Task: estimate the r2SCAN result for tetragonal Au4Zn3Al (I4/mmm, tetragonal).
Answer: lightness in the CIE L*a*b* color space 87, a* value 1, b* -2 and CIELAB chroma C* 2

Q: What does r2SCAN give for hexagonal Ni3Zn4 (P6_3/m, hexagonal)?
A: The lightness in the CIE L*a*b* color space is 79, the a* value is 2, the b* is 11 and the CIELAB chroma C* is 11.